Computed values

We ran DFT (PBEsol) on HfLaNO₂ [Imma] (P = 2.5 GPa) and found that its relative enthalpy ΔH vs. the Pmma polymorph is -79.04 meV atom⁻¹.